First-principles data

compound & system & functional & remark & result \\
\hline
glassy O₆₆.₆₇Si₃₃.₃₃ & Feᵢ center, averaged over sites & DFT-HSE06 & this method missed its lab check; a learned potential made the glass; HSE06 spreads holes too much in silica & vertical level position in the gap measured from E_V, charge change +2 to +1 4.17 eV; vertical trap depth below the conduction band edge for q = +2 → +1 3.32 eV; vertical level position in the gap measured from E_V, charge change +1 to +2 1.59 eV; vertical trap depth below the conduction band edge for q = +1 → +2 5.90 eV; vertical level position in the gap measured from E_V, charge change +1 to 0 6.71 eV; vertical trap depth below the conduction band edge for q = +1 → 0 0.78 eV \\
glassy La₁₈.₁₈O₆₃.₆₄Si₁₈.₁₈ & Fe_Si center, averaged over sites & DFT-HSE06 & this method missed its lab check; a learned potential made the glass & vertical level position in the gap measured from E_V, charge change +1 to 0 2.92 eV; vertical trap depth below the conduction band edge for q = +1 → 0 3.01 eV; vertical level position in the gap measured from E_V, charge change 0 to -1 3.21 eV; vertical trap depth below the conduction band edge for q = 0 → -1 2.62 eV; vertical level position in the gap measured from E_V, charge change -1 to 0 0.29 eV; vertical trap depth below the conduction band edge for q = -1 → 0 5.56 eV \\
glassy Al₄₀O₆₀ & Ta_Al center, averaged over sites & DFT-HSE06 & this method missed its lab check; a learned potential made the glass & vertical level position in the gap measured from E_V, charge change -1 to 0 3.38 eV; vertical trap depth below the conduction band edge for q = -1 → 0 2.09 eV \\
glassy Hf₁₈.₁₈N₁₈.₁₈O₄₅.₄₅Si₁₈.₁₈ & O_N center, averaged over sites & DFT-HSE06 & this method missed its lab check in oxides; a learned potential made the glass; only 1 of 6 sites gave a value & vertical level position in the gap measured from E_V, charge change +1 to 0 3.94 eV; vertical trap depth below the conduction band edge for q = +1 → 0 0.33 eV; vertical level position in the gap measured from E_V, charge change 0 to -1 4.84 eV; vertical trap depth below the conduction band edge for q = 0 → -1 -0.57 eV \\